Simulation summary

w-Al0.67Sc0.33N with 2.08% of the anion sites occupied by C and 2.08% by O, 0 GPa, one Al32Sc16CN46O quasirandom supercell, spatially uniform +P to −P switching through P6_3/mmc by r2SCAN+rVV10 -> mean anion–cation relative displacement 1.021 angstrom, anion effective charge Z_eff averaged over its displacement -3.02 e
polar orthorhombic (Pca21) Hf0.5Zr0.5O2 with Er on 6.25% of the cation sites and compensating vacancies on 1.56% of the O sites, (001) film at +2% biaxial strain, one quasi-random Hf15Zr15Er2O63 cell, uniform polarization reversal through the tetragonal structure by r2SCAN+rVV10 (remark: the tetragonal structure is no minimum here, so the path may pass by others) -> mean anion–cation relative displacement 0.496 angstrom, anion effective charge Z_eff averaged over its displacement -1.87 e
wurtzite Al0.75Sc0.25N with Ti on 8.33% of the cation sites and C on 8.33% of the anion sites, stress-free, one quasi-random Al32Sc12Ti4C4N44 cell, uniform polarization reversal through the layered hexagonal structure by r2SCAN+rVV10 -> mean anion–cation relative displacement 1.004 angstrom, anion effective charge Z_eff averaged over its displacement -3.10 e
wurtzite AlN with Zn on 25% of the cation sites and Sn on 25% of the cation sites, stress-free, one quasi-random Al24Zn12Sn12N48 cell, uniform polarization reversal through the layered hexagonal structure by r2SCAN+rVV10 -> mean anion–cation relative displacement 1.265 angstrom, anion effective charge Z_eff averaged over its displacement -2.96 e
polar orthorhombic (Pca21) Hf0.5Zr0.5O2, (101) film at +1% biaxial strain, one quasi-random Hf16Zr16O64 cell, uniform polarization reversal with the polar and spacer layers swapping roles by r2SCAN+rVV10 -> mean anion–cation relative displacement 0.556 angstrom, anion effective charge Z_eff averaged over its displacement -1.95 e
Pca2₁ Hf0.5Zr0.5O2 with Ca on 3.12% and Ta on 6.25% of the cation sites, unstressed, one Zr15Hf14Ta2CaO64 SQS, uniform polarization inversion, SA-type oxygen displacement across the cation planes, Pbcm structure on the path by r2SCAN+rVV10 -> mean anion–cation relative displacement 0.691 angstrom, anion effective charge Z_eff averaged over its displacement -2.03 e
polar o-Hf0.5Zr0.5O2 with 6.25% of the cations replaced by Mg and 3.12% of the O sites left vacant as compensation, (001) epitaxial film, biaxial strain of 0%, alloy modelled by one Hf15Zr15Mg2O62 SQS, spatially uniform switching by oxygen transit through the metal planes, via Pbcm by r2SCAN+rVV10 -> mean anion–cation relative displacement 0.749 angstrom, anion effective charge Z_eff averaged over its displacement -2.00 e
polar orthorhombic (Pca21) HfO2 with N on 1.56% of the anion sites and F on 1.56% of the anion sites, no applied stress, Hf32O62NF supercell, polarization reversed uniformly by way of the tetragonal phase by r2SCAN+rVV10 -> mean anion–cation relative displacement 0.565 angstrom, anion effective charge Z_eff averaged over its displacement -1.91 e
wurtzite ZnS with Ca on 33.3% of the cation sites, stress-free, one quasi-random Zn32Ca16S48 cell, uniform polarization reversal through the layered hexagonal structure by r2SCAN+rVV10 -> mean anion–cation relative displacement 1.369 angstrom, anion effective charge Z_eff averaged over its displacement -2.00 e
Zn-Zr co-doped wurtzite AlN with 8.33% Zn and 8.33% Zr on the cation sites, (0001) film, 0% biaxial strain, Al40Zn4Zr4N48 SQS cell, homogeneous polarization switching via the h-BN-like structure by r2SCAN+rVV10 -> mean anion–cation relative displacement 1.144 angstrom, anion effective charge Z_eff averaged over its displacement -2.97 e
polar orthorhombic (Pca21) ZrO2 with Ti on 12.5% of the cation sites, (001) film at +2% biaxial strain, one quasi-random Zr28Ti4O64 cell, uniform polarization reversal with oxygen crossing the cation planes, through Pbcm by r2SCAN+rVV10 -> mean anion–cation relative displacement 0.867 angstrom, anion effective charge Z_eff averaged over its displacement -2.07 e
Sr-Si co-doped wurtzite AlN with 12.5% Sr and 12.5% Si on the cation sites, 0 GPa, one Al36Sr6Si6N48 quasirandom supercell, spatially uniform +P to −P switching through P6_3/mmc by r2SCAN+rVV10 -> mean anion–cation relative displacement 1.206 angstrom, anion effective charge Z_eff averaged over its displacement -2.99 e
Ca-Hf co-doped wurtzite AlN with 16.7% Ca and 16.7% Hf on the cation sites, (0001) film, -2% biaxial strain, Al32Ca8Hf8N48 SQS cell, homogeneous polarization switching via the h-BN-like structure by r2SCAN+rVV10 -> mean anion–cation relative displacement 1.238 angstrom, anion effective charge Z_eff averaged over its displacement -2.96 e
wurtzite AlN with Zn on 16.7% of the cation sites and Si on 16.7% of the cation sites, (0001) film at +2% biaxial strain, one quasi-random Al32Zn8Si8N48 cell, uniform polarization reversal through the layered hexagonal structure by r2SCAN+rVV10 -> mean anion–cation relative displacement 1.142 angstrom, anion effective charge Z_eff averaged over its displacement -3.02 e
polar orthorhombic (Pca21) Hf0.5Zr0.5O2 with Sr on 3.12% of the cation sites and compensating vacancies on 1.56% of the O sites, (111) film at +2% biaxial strain, one quasi-random Zr16Hf15SrO63 cell, uniform polarization reversal through the tetragonal structure by r2SCAN+rVV10 (remark: the tetragonal structure is no minimum here, so the path may pass by others) -> mean anion–cation relative displacement 0.468 angstrom, anion effective charge Z_eff averaged over its displacement -1.96 e
wurtzite GaN with Lu on 33.3% of the cation sites, (0001) film at -2% biaxial strain, one quasi-random Ga32Lu16N48 cell, uniform polarization reversal through the layered hexagonal structure by r2SCAN+rVV10 -> mean anion–cation relative displacement 1.305 angstrom, anion effective charge Z_eff averaged over its displacement -2.93 e
Ca-Sn co-doped wurtzite GaN with 25% Ca and 25% Sn on the cation sites, 0 GPa, one Ga24Ca12Sn12N48 quasirandom supercell, spatially uniform +P to −P switching through P6_3/mmc by r2SCAN+rVV10 -> mean anion–cation relative displacement 1.237 angstrom, anion effective charge Z_eff averaged over its displacement -3.01 e
Li-Ti co-doped wurtzite GaN with 8.33% Li and 16.7% Ti on the cation sites, 0 GPa, one Ga36Ti8Li4N48 quasirandom supercell, spatially uniform +P to −P switching through P6_3/mmc by r2SCAN+rVV10 -> mean anion–cation relative displacement 1.243 angstrom, anion effective charge Z_eff averaged over its displacement -3.02 e
polar Pca2₁ HfO2 with cation-site Al and anion-site H fractions of 6.25% and 3.12% respectively, no applied stress, one quasirandom Hf30Al2O62H2 supercell, single-domain homogeneous reversal by way of the T phase (P4_2/nmc) by r2SCAN+rVV10 (remark: the tetragonal structure is distorted) -> mean anion–cation relative displacement 0.520 angstrom, anion effective charge Z_eff averaged over its displacement -1.94 e
polar orthorhombic (Pca21) Hf0.5Zr0.5O2 with Ce on 12.5% of the cation sites, (001) film at +2% biaxial strain, one quasi-random Hf14Zr14Ce4O64 cell, uniform polarization reversal with the polar and spacer layers swapping roles by r2SCAN+rVV10 -> mean anion–cation relative displacement 0.491 angstrom, anion effective charge Z_eff averaged over its displacement -1.85 e